Within DFT (PBEsol), Hg2As3P (Pc) is found to have a conduction-band effective mass of 0.13 m_e.
Within r2SCAN+SOC, KCuC2 (P4/mmm, #123) is found to have a conduction-band effective mass of 0.52 m_e.
Within DFT (PBEsol), MgZn2Cd3Se3Te3 (Cm, #8) (remark: doubtful: the gap is so narrow that the bands may be inverted) is found to have a conduction-band effective mass of 0.07 m_e.
Within DFT (PBEsol), NaAgF2 (R-3m, #166) is found to have a conduction-band effective mass of 0.93 m_e.
RbBe3ZnPAs2 (Pmm2, #25) was studied in DFT (PBEsol), where its conduction-band effective mass equals 0.25 m_e.
Within DFT-LDA, Li5PS (P4/mmm, #123) is found to have a conduction-band effective mass of 0.51 m_e.
Within vdW-DF3-opt2, ZnGaAlSeS2Te (P1, #1) (remark: doubtful) is found to have a conduction-band effective mass of 0.19 m_e.
Within v2-sregTM, BaTa2S6 (P-31m, #162) is found to have a conduction-band effective mass of 0.87 m_e.
ordered Mg0.5Zn0.5KF3 (Fm-3m, #225) was studied in vdW-DF3-opt1, where its conduction-band effective mass equals 0.52 m_e.
Within r2SCAN+rVV10, CaMnBr4Cl2 (C2, #5) is found to have a conduction-band effective mass of 0.84 m_e.
HgZn2S3 (R3m, #160) was studied in mBJ, where its conduction-band effective mass equals 0.25 m_e.
Within N12, K3La3S3Te2Se (Cm, #8) (remark: doubtful) is found to have a conduction-band effective mass of 1.56 m_e.